Computed values

HfZrTiPd4P4 [Pm, No. 6]
functional: DFT (r2SCAN)
enthalpy of formation: -1.0 eV/atom